DFT results

When K2NiF4-type rubidium tetrafluoromanganate(II) is calculated with hybrid DFT (HSE06) (remark: not the ground state), the volume per atom is 18.1 Å³ per atom.
We ran r2SCAN+rVV10+SOC on MgSbO2F (P21/m) (-1% uniaxial strain along [001]) and found that its volume per atom is 13.1 Å³ per atom.